Crystal, Symmetry, Case, Method, Remark, Result
Nb2O5 in non-crystalline form, -, "one H2O molecule, static structure, most stable location in one simulation box, center-to-nearest-atom distance in undisturbed glass: 2.34 Å, shortest contact: H···O 1.72 Å", r2SCAN+rVV10, "a learned potential made the glass; for the intact gas, which may also react with the glass", net Bader charge on the molecule 0.03 e; longest molecular bond length 0.992 Å; maximum host-atom displacement 0.30 Å; distortion energy of the glass matrix 0.44 eV
clean (110) surface of W, -, "reaction C5H5* → C5H4* + H* (ligand's decomposition on a metal; following CpH → C5H5* + H), A = 1.13 nm² per surface cell", RPBE//r2SCAN+rVV10, -, forward activation energy 0.94 eV; reverse activation barrier Ea(rev) 0.96 eV
ligand-exchange pathway from MoOF4 + BCl3 to MoOClF3 + BCl2F in the gas phase, -, -, PW6B95-D3(BJ)//ωB97X-D3(BJ), not checked against measurements, singlet TS enthalpy at 298 K with respect to the isolated reactants (step 2 of 2) 8.0 kJ/mol
Sb-site-doped InSb (F-43m) with 4.5×10²⁰ Si atoms per cm³ (3.12% of that sublattice), -, "non-SOC calculation, ordered array of charge-neutral dopants, undoped r2SCAN+rVV10 cell parameters", r2SCAN, not checked against measurements, "depth of the Fermi level below the VBM (pristine host, same hole density, compensating jellium) 0.199 eV"
Si vacancy with added H near the interface of pseudomorphic Si0.75Ge0.25 on Si(001), -, "depth in Si0.75Ge0.25 = 3.4 Å, relative to interface 1", HISS, one site in one model; shallow levels aren't counted, equilibrium charge state with EF = E_VBM of Si0.75Ge0.25 1 e; stable defect charge state at EF = EC of Si0.75Ge0.25 -1 e
zinc-blende InP, -, "substitutional Cr on the In site, most stable geometry for each charge state", DD-r2SCAN, -, "P_min (q = -1, EF at VBM), lowest principal value of the elastic dipole tensor Pij (P > 0 for expansion) -6.4 eV; second-largest principal value of the elastic dipole tensor Pij at q = -1 with the Fermi level at the valence band edge (positive sign for expansion) -2.2 eV; most positive principal value of the elastic dipole tensor for charge state -1, Fermi level pinned at the VBM (positive for an expansive defect) -2.2 eV"
(112)[1-10] symmetric tilt grain boundary in C11b WSi2, -, "T = 0 K, tension ⊥ GB, fixed transverse cell, 42-site bicrystal, min. width 4.5 Å, GB–GB distance 14 Å, E_cut = 450 eV", r2SCAN, not checked against measurements; usually a few % past an instability, highest normal stress reached in ideal tensile deformation 23.6 GPa
a shorted capacitor of wurtzite Zn0.67Mg0.33O (0001) between W-ended WN(0001) electrodes, -, "8 cation planes thick, ordered alloy with zigzag chains of the rarer cation, NiAs-type WN strained to fit the film, single domain", r2SCAN+rVV10, not checked against measurements, minimum principal strain of the electrode matched to the film (tensile positive) -0.8 %; maximum principal strain of the electrode matched to the film (tensile positive) -0.8 %
"MoO2(OH)–OMoO2OH + H2O (aqueous Mo–O cleavage, MoO3 cluster model)", -, "no additional explicit H2O molecules, 1 mol/L etchant, hydrolytic route", r2SCAN-D4/SMD//B3LYP-D4, "this method missed its lab check; includes the metal's uptake of water; the metal may hold too few waters; forms with a further bridge, which can be much lower, were left out", "Gibbs free energy of association of the separated reactants into the reactant complex at 25 °C -1.2 kJ/mol; ΔG‡ (Mo–O cleavage, 25 °C, vs. separated reactants) 30.2 kJ/mol; ΔGPC relative to isolated reactants (T = 25 °C) 20.2 kJ/mol"
amorphous Ga-Zn oxide (Ga:Zn = 1:1), -, "Ga atom (bonded to 4 O at 1.80 to 1.88 Å) (the lower in coupling of 2 such), defect-free, quenched sample 7", HSE06 on r2SCAN geometries, such values missed their lab check; a learned potential made the glass, C_Q(⁷¹Ga) -20.2 MHz
vapor-phase SiCl2 insertion into a bond of CuI producing Cu(SiCl2I), -, -, ωB97X-D3(BJ), -, 298 K reaction entropy at 1 bar -149.7 J/(mol K); vibrational zero-point term in ΔrH 5.2 kJ/mol
isolated slab with 6 metal-atom layers built from bulk ferroelectric Pca21 Hf0.5Zr0.5O2 in the (010) orientation, -, "polar axis c, Hf and Zr in alternate planes, 2×1 cell, bare, doped with 1 Sr for Hf and 1 O vacancy per 53 Å² cell, dopants in the second cation layer", one-shot HSE06 on r2SCAN+rVV10 orbitals and geometries, not checked against measurements, solution energy relative to rock-salt SrO and monoclinic HfO2 0.013 eV per Sr
theta-TaN(0001) terminated by Ta, -, "ordered monolayer of the phosphonic acid C6H7O3P (R-PO(OH)2 → RPO3H* + ½ H2, R = phenyl), coverage 4.48 molecules nm⁻², 2 per surface cell", BEEF-vdW on rev-vdW-DF2 geometries, "this kind of calculation missed its lab check; such changes were mostly too negative; a packing with broken molecules is lower, so the layer may not last", work function change upon coating -3.17 eV
Mo, Im-3m, "Mn_Mo-C_i pair, supercell of 108 sites, pair distance 2.13 Å, 4 shared host neighbours, C with 5 neighbouring Mo", r2SCAN, -, change in total relaxation volume on association of the two defects 0.2 Å3; maximum host-atom displacement 0.36 Å; net Bader charge of manganese 0.43 e; minimum Mn-Mo distance 2.77 Å; off-center displacement of Mn 0.08 Å; net Bader charge of carbon -1.49 e
"short-circuited MIM structure (insulator: wurtzite AlN(0001), electrodes: WSi2(110))", -, "8 cation planes thick, tetragonal WSi2 strained to fit the film, abrupt single-domain model, polarized from bottom to top, with one N moved from the film's outermost layer into the electrode at the bottom interface, one per 75 Å², neutral cell", r2SCAN+rVV10, not checked against measurements; an electrode reconstructed, "E(N moved into electrode) − E(N on its original site) 3.17 eV; defect-induced Bader electron gain of the bottom electrode's own atoms -0.90; defect-induced Bader electron gain of the top electrode's own atoms 0.06; q_Bader of the moved N -1.89 e; penetration depth of the moved N into the electrode, measured from its first metal plane 0.91 Å"
rutile GeO2, P4_2/mnm, "substitutional As on the Ge site next to a vacant O site, charge 0, spin 1/2, about Cs symmetry, nucleus: As with 5 O at 1.90 to 2.00 Å, part of the defect, 2.79 Å from the atom with the most spin", PBEsol on HSE06 geometries, this charge is never the stable one; the isotropic part lacks core polarization; in a test radical the isotropic part was over 25% off the all-electron value, ⁷⁵As isotropic hyperfine coupling constant a_iso 2119 MHz; ⁷⁵As anisotropic hyperfine constant b (A∥ = a + 2b) -3.18 MHz